{"formula": "tetragonal Ni2PtSi", "sg": "I4/mcm, no. 140", "xc": "r²SCAN", "E_form [eV per atom]": -0.5}
{"formula": "rhombohedral CaGe3Te4", "sg": "R3m, no. 160", "xc": "r²SCAN+rVV10", "E_form [eV per atom]": -0.5}
{"formula": "orthorhombic K2NiP", "sg": "Amm2, no. 38", "xc": "r²SCAN+rVV10", "E_form [eV per atom]": -0.3}
{"formula": "Hf2Ni2AlSb", "sg": "R3m", "xc": "r²SCAN", "E_form [eV per atom]": -0.7}
{"formula": "orthorhombic GdNiH3", "sg": "Cmcm, no. 63", "xc": "r²SCAN", "E_form [eV per atom]": -0.5}
{"formula": "tetragonal In2Sb", "sg": "I4/mmm, no. 139", "xc": "DFT-LDA", "E_form [eV per atom]": 0.0}
{"formula": "tetragonal RbNa2Mg2Sb4", "sg": "P4/nmm, no. 129", "xc": "r²SCAN", "E_form [eV per atom]": -0.5}
{"formula": "La3CuGeO7", "sg": "P63", "xc": "r²SCAN", "E_form [eV per atom]": -2.9}